A (010)-oriented surface of TiTaCoAl₃ (Amm2, no. 38) (film thickness 7.3 Å) was studied in DFT-PBEsol, where its electronic density of states near the Fermi level (within about 0.2 eV) equals 0.884 states/eV per atom.